DFT results

We ran WC on Ga substituting for Ge in GeSiO4 (P-421m) (1 in 4) (remark: doubtful: it includes the strain energy of another functional's geometry) and found that its energy of substitution is 1.09 eV.
When a neutral B-on-Fe antisite in Fe2B (I4/mcm) (24-atom cell) is calculated with DFT-PBEsol, the density of states within about 0.4 eV of the Fermi energy is 0.872 states/eV per atom, the near-E_F spin polarization is -9.38 %, the total spin magnetic moment of the cell is 22.73 μ_B and the maximum spin magnetic moment on a single atom is 1.672 μ_B.